Computed values

r2SCAN predicts that a Te substitutional on O in α-quartz SiO2 (net charge 0 e) has a Bader charge of one O atom 3.4 Å from the defect center of -1.62 e, a Bader charge of one O atom 3.5 Å from the defect center of -1.61 e, a Bader charge of one Si atom 3.6 Å from the defect center of 3.23 e, a Bader charge of one O atom 3.8 Å from the defect center of -1.62 e, a Bader charge of one O atom 4.9 Å from the defect center of -1.61 e and a Bader charge of one O atom 5.4 Å from the defect center of -1.61 e.